Computed values

crystal	symmetry	system	functional	remark	surface energy σ [J m⁻²]
Fe₂Pt₅	C2/c	(010) surface	DFT (r2SCAN)	-	1.68
AsTe	Fm3̄m	(210) surface	r²SCAN+rVV10	-	0.43
cobalt disulfide	Pa3̄	(201) surface	DFT (r2SCAN)	-	0.84
Th₄B₂C₅	C2/m	(001) surface	DFT (r2SCAN)	-	1.73
Sr₃GeO₅	I4cm	(211) surface	DFT (r2SCAN)	perhaps lowered by a distortion	1.10
InGaN₂	I4̄2d	(001) surface	DFT (r2SCAN)	may be polar	2.29
NbIr₂	I4₁/amd	(112) surface	DFT (r2SCAN)	-	2.80
Fe₃Pd₈	I4/mmm	(107) surface	DFT (r2SCAN)	-	1.76
Sc₄CoPt	I422	(301) surface	DFT (r2SCAN)	-	1.46
K₃Cd₂SbO₆	C2/m	(110) surface	DFT (r2SCAN)	-	0.73
Re₇Ni₉	I4/mmm	(111) surface	DFT (r2SCAN)	-	2.48
Cs2Li2GeO4	P-1	(100) surface	DFT (r2SCAN)	-	0.34